Calculated properties

Cd1 Cl2 I4 Ir1 Rb1 (C2, #5) was studied in DFT-PBEsol, where its bulk modulus equals 14 GPa.